Within HSE06 with spin-orbit coupling, AgZnGaTe3 (Cm) is found to have an excess of the least direct gap over the band gap by HSE06 with spin-orbit coupling of 0.00 eV and a narrowing of HSE06's band gap by spin-orbit coupling of 0.15 eV. Within r²SCAN, Ti5PtZn2 (P-4m2) is found to have an energy of formation of -0.4 eV/atom. Within r²SCAN, Hf3Ge2SiO12 (C2/c) is found to have a density of 8.20 g/cm³, an energy above competing phases of 29 meV/atom and a cohesive energy of 6.65 eV/atom. Y16CdSi11 (P-4) was studied in r²SCAN, where its shear modulus equals 42 GPa and its Young's modulus equals 105 GPa.